Simulation summary

With r2SCAN+rVV10, we obtain for the ligand transfer Cl* + Hdmae → dmae* + HCl (dmae = 2-dimethylaminoethoxide), which hands dmae to a top Hf atom (originally bonded to 4 O and 3 Cl) on HfO2(-111) (monoclinic, chlorinated surface, 9.2 Cl/nm²) (1.31 nm² supercell) (remark: this method missed its lab check on barriers; a far lower form of the product probably exists; a lower path may exist; includes the strain of a crowded layer) a reverse barrier (from the adsorbed products) of 1.59 eV.
Calculations on an ordered monolayer of the phosphonic acid C11H26NO3P (R-PO(OH)2 → RPO3H* + ½ H2, R = 11-aminoundecyl) on (111) face of bare aluminum (grafting density 3.63 molecules/nm², 1 per simulation cell) with rev-vdW-DF2 (remark: this kind of calculation missed its lab check; such changes were mostly too negative; a thicker slab binds a little more weakly) yield a change in work function on coating of -2.33 eV.
Calculations on the reaction Hf-N + H2 → Hf-H + H-N of one molecule with one Hf-N bond in amorphous phase of Hf2Si2O5N2 (cleavage of one 2.01 Å bond chosen for a low-lying transition state, between an attacked Hf bonded to 3 O and 2 N and a leaving N bonded to 4 Hf at 96°, 103° and 151° to the cleaved bond) with r2SCAN+rVV10 (remark: barely checked against measurements; a learned potential made the glass; probably about 0.2 eV too low, to judge by coupled cluster on molecules; the search is unsure in glasses with a metal; the attacked bond doesn't fully break) yield a transition-state energy (relative to the free gas and the empty glass) of 0.49 eV and an activation barrier (from the molecule's lowest state beside the bond) of 0.42 eV.
Calculations on a Ga dangling bond with N_3 back-bonding and an added Cl, near the Si3N4/Al0.25Ga0.75N interface on the polar faces (cation-polar (0001) Al0.25Ga0.75N/Si3N4 interface #1, site 0.6 Å into Al0.25Ga0.75N) with r²SCAN (remark: one site in one model; a metastable level in HSE06; the glass itself may hold the carrier; a lower structure may be missing; the passivant also bonds to other atoms; the carrier is trapped on other atoms nearby; the same calculation in HSE06 missed its lab check) yield a transition level above valence band of Al0.25Ga0.75N (+1/0) of 0.51 eV.
With DD-PBE0 on HSE06 geometries, we obtain for Be on Ga's site next to Fe on Ga's site in wurtzite GaN (P63mc) (charge 0, spin 3, about C1 symmetry, nucleus: Ga with 4 N at 1.93 to 1.95 Å, 3.16 Å from the atom with the most spin) (remark: a state with opposed spins is lower; not HSE06's ground state; the isotropic part lacks core polarization) an isotropic ⁶⁹Ga hyperfine coupling a of -10.0 MHz and an axial ⁶⁹Ga hyperfine coupling b (A∥ = a + 2b) of 0.78 MHz.
With HISS, we obtain for an O vacancy with added F near the interface of SiO2 on relaxed Si0.25Ge0.75(001) (0.0 Å into the amorphous SiO2 from interface 1) (remark: one site in one model; its depth differs with its charge; the same calculation in HSE06 missed its lab check) a transition level above valence band of Si0.25Ge0.75 (+1/0) of 0.59 eV and a transition level above valence band of Si0.25Ge0.75 (0/-1) of 0.69 eV.
With LDA on r2SCAN+rVV10 geometries, we obtain for an MFM capacitor at V = 0 (film: Pca21 ZrO2 (001), both electrodes: Mo (110)) (8 cation planes thick, bcc Mo strained to fit the film, abrupt single-domain model, polarization counted from cubic fluorite, with 1/2 O removed and 1/2 F added for each outermost cation at its top interface) (remark: not checked against measurements) a difference between the polarities in the two interfaces' mean electron barrier (polarized up minus down) of 0.11 eV and an energy difference between the polarities (polarized up minus down) of -0.15 J/m².
Calculations on brittle cleavage along a (100) sheet of As solutes occupying Fe lattice sites in iron (Fe) (No. 229) (As at the cleaved surface after relaxation, As areal density 3.22 nm⁻², i.e. 1 per 4 in-plane primitive cells, uncharged cell, interlayer spacing 1.39 Å at the cut) with PBEsol yield a Bader charge of As of -0.46 e, a shortest As-Fe distance of 2.471 Å, a height of As above the outermost host atom of 0.14 Å and a magnetic moment of As of 0.06 μB.
Calculations on an H atom (of a hydroxyl; nearest O at 0.978 and 2.36 Å; its O has Ga at 1.98 Å (which has 4 O), In at 2.17 Å (6 O)) at interstitial H (charge -1; as a hydroxyl; nearest metals Ga at 2.4 Å, In at 2.5 Å, In at 2.8 Å, In at 3.0 Å and In at 3.6 Å) in amorphous indium gallium zinc oxide with an atomic ratio of In:Ga:Zn = 3:2:1 with HSE06 on r2SCAN geometries (remark: such values missed their lab check, which had only other elements; a learned potential made the glass; it may ionize in a larger cell; metals trap two of the electrons, and in HSE06 such forms are almost never as stable as charge +1) yield a quadrupole coupling C_Q of ²H of 0.264 MHz and a field-gradient asymmetry η of 0.08.
With HSE06 on r2SCAN geometries, we obtain for an In atom (bonded to 6 O at 2.12 to 2.33 Å) in indium zinc oxide (amorphous, 2 In per 1 Zn) (quenched sample no. 5, free of defects) (remark: such values missed their lab check, which had only other elements; a learned potential made the glass) a quadrupole coupling C_Q of ¹¹⁵In of -165 MHz.
Calculations on Ir6 cluster adsorbed on the clean (-111) surface of monoclinic ZrO2 (without surface reaction) with r2SCAN+rVV10 (remark: this method missed its lab check; the program warned about an electronic state) yield an energy of the heaped or upright form less the flat-lying form of -0.11 eV.
Calculations on a Ga atom (bonded to 4 O; 3.16 Å from the defect) at an O vacancy (charge +2; the missing O was bonded to 1 Ga and 3 Zn; nearest metals Zn at 2.5 Å, Zn at 2.7 Å, Zn at 2.8 Å, Zn at 2.9 Å and Ga at 3.0 Å) in gallium zinc oxide (amorphous, 1 Ga per 2 Zn) with r²SCAN (remark: such values missed their lab check; a learned potential made the glass; includes a lasting rearrangement of the glass) yield a quadrupole coupling C_Q of ⁷¹Ga of -8.7 MHz and a field-gradient asymmetry η of 0.48.
With optB86b-vdW on r2SCAN geometries, we obtain for vacancy-assisted antimony migration in titanium carbide (TiC) (No. 225) (substitutional on the Ti site, paired with V_Ti) (remark: not checked against measurements; a lower path may be missing; activation energies built on it missed their lab check) a migration barrier (in all three dimensions) of 5.16 eV and a top of the highest hop in which the guest moves (above the lowest guest-vacancy pair) of 5.09 eV.
Calculations on an O atom (of a hydroxyl; neighbours Ga at 1.88 Å (which has 5 O), Zn at 2.01 Å (3 O); H at 0.969 Å; 0.97 Å from the defect) at interstitial H (charge -1; as a hydroxyl; nearest metals Ga at 2.4 Å, Zn at 2.5 Å, Zn at 3.1 Å, Ga at 3.1 Å and Zn at 3.2 Å) in gallium zinc oxide (amorphous, 2 Ga per 1 Zn) with LAK on r2SCAN geometries (remark: such values missed their lab check; a learned potential made the glass; it may ionize in a larger cell; metals trap two of the electrons) yield a quadrupole coupling C_Q of ¹⁷O of -7.12 MHz and a field-gradient asymmetry η of 0.68.
Calculations on the recoil ejection of AsS from the surface of GaAs(100)-(2×2), ending in As-S pairs (kick along the outward normal to the group AsS as a whole with ligands that it shared with its neighbours, which has 2 As-Ga and 2 S-Ga bonds to the surface and whose As is outermost, 1.28 nm² cell at 0 K) with r²SCAN yield a mean length of its As-Ga bonds to the surface (before the kick) of 2.52 Å, a mean length of its S-Ga bonds to the surface (before the kick) of 2.44 Å, a As-S bond length within the group (before the kick) of 2.36 Å, a total Bader charge of the group (before the kick) of -0.86 e, a Bader charge of the kicked As (before the kick) of -0.10 e and a mean Bader charge of the Ga bonded to it (before the kick) of 0.77 e.
Calculations on the ligand transfer F* + SiH2Cl2 → Cl* + SiH2FCl, which hands Cl to a top Al atom (originally bonded to 3 O and 3 F) on fluorinated α-Al2O3(0001), with 15.3 F per nm² (1.37 nm² cell) with transition-state theory on r2SCAN+rVV10 (remark: this method missed its lab check on barriers; a surface atom is also pulled from its site) yield a log10 of the rate of crossing the barrier in s⁻¹ (from the gas at 1 Torr, per free site, 150 °C) of -32.5, a log10 of the rate of crossing the barrier in s⁻¹ (from the gas at 1 Torr, per free site, 250 °C) of -26.0, a log10 of the rate of crossing the barrier in s⁻¹ (from the gas at 1 Torr, per free site, 350 °C) of -21.5, a log10 of the rate constant of crossing the barrier in s⁻¹ (from the adsorbed state, 150 °C) of -24.2, a log10 of the rate constant of crossing the barrier in s⁻¹ (from the adsorbed state, 250 °C) of -17.3 and a log10 of the rate constant of crossing the barrier in s⁻¹ (from the adsorbed state, 350 °C) of -12.6.
With r²SCAN, we obtain for mode I cleavage on (111) in zinc telluride (ZnTe) (No. 216) (stepped cleavage, 8.65 × 8.65 Å surface cell, γ = 60°) (remark: not checked against measurements; may depend on the slab's thickness) a relaxed work of separation (both faces together, for the lowest structure found in r2SCAN) of 0.876 J/m².
With LAK ΔSCF on r2SCAN geometries, we obtain for a Hf atom (bonded to 6 O at 2.01 to 2.20 Å and 1 H at 2.30 Å; bonded to the added H; 3.0 Å into the orthorhombic Hf0.5Zr0.5O2 from the electrode's outer plane that the polarization points away from) at interstitial H (0.9 Å outside the electrode's outer plane that the polarization points away from) in a stack of W(001)/Hf0.5Zr0.5O2 (orthorhombic)/W(001) + 6.0 O/nm² (remark: atoms' shifts narrowly missed their lab check; one small model of the interface; the stack has a lower, rebuilt form; the oxide's binding energies are probably too high) a difference of the Hf 4f binding energy from that of gaseous HfF4 (the solid's counted from the Fermi level, and the gas's from the vacuum level) of -8.48 eV.
Calculations on a 6-layer stack of WSe2 in AbA BcB CaC BcB AbA BcB stacking (sites lettered from the bottom, anions in capitals) with HSE06 on r2SCAN+rVV10 geometries (remark: not checked against measurements) yield a share of the conduction band minimum on layer 5 from the bottom of 29 % and a share of the conduction band minimum on layer 6 from the bottom of 9 %.
Calculations on the decomposition of HCOOH* to COOH* + H* over Mo(321) in the presence of coadsorbed cyclopentadienyl (Cp) at 2.4 nm⁻² (supercell area of 1.67 nm²) with harmonic transition-state theory on rev-vdW-DF2 (remark: this method missed its lab check on clean surfaces' barriers; the layer has a lower arrangement that the search missed; the barrier may be far too high, as the path may not begin at the reactant's lowest pose; any barrier to entering the layer is left out) yield a log10 of the reaction probability per collision from the gas (300 °C, if the layer doesn't block it) of 0.0.
Calculations on zinc-site nickel in zinc oxide (ZnO) (charge 0, spin 1, about Cs symmetry, nucleus: O with 3 Zn at 1.96 to 1.97 Å and 1 Ni at 1.99 Å, 1.99 Å from the atom with the most spin) with HSE06 yield a quadrupole coupling eQVzz/h of ¹⁷O of 1.18 MHz, a field-gradient asymmetry η of 0.21, a net spin on the atom (in its Voronoi cell) of 0.032 electrons and a net p spin on the atom (in its PAW sphere) of 0.024 electrons.
With PBE0-D3(BJ)//ωB97X-D3(BJ), we obtain for the gas-phase ion-pair formation e⁻ + Nb(O)H(OiPr)2 → Nb(O)H(OiPr)⁻ + OiPr⁺ (rearranged) + e⁻ (remark: not checked against measurements; a ground state's spin is unsure) a thermochemical threshold energy at 0 K of 9.32 eV.
Calculations on a C atom (bonded to H, 2 C and Mg; one of 6 alike) of intact adsorbed MgCp2 on bare TiN(100) (coverage 0.86 per nm²) with r2SCAN ΔSCF on r2SCAN+rVV10 geometries (remark: not checked against measurements; partly dissociated, with a bond stretched by over 18%; the hole is probably overscreened in this small cell; a charge-transfer final state, so the main line may lie higher) yield a core-level C 1s binding-energy shift (relative to C bonded to H, 2 C and Mg in gaseous MgCp2, after adding the adsorbate-free surface's work function) of -1.85 eV and a final-state (screening) part of the C 1s shift (relative to C bonded to H, 2 C and Mg in gaseous MgCp2, after adding the adsorbate-free surface's work function) of -1.92 eV.
Calculations on an In atom (bonded to 6 O; 3.80 Å from the defect) at an O vacancy with one H 2.3 Å away (charge -1; as H on metal; the missing O was bonded to 1 In and 2 Zn; the metals nearest to the vacant site are Zn at 1.5 Å, Zn at 1.6 Å, In at 1.8 Å, In at 3.0 Å and In at 3.7 Å) in indium zinc oxide (amorphous, 5 In per 1 Zn) with r²SCAN (remark: such values missed their lab check, which had only other elements; a learned potential made the glass; it may ionize in a larger cell; metals trap two of the electrons, and in HSE06 such forms are almost never as stable as charge +1; the sign means little, as η is near 1) yield a quadrupole coupling C_Q of ¹¹⁵In of -236 MHz and a field-gradient asymmetry η of 0.92.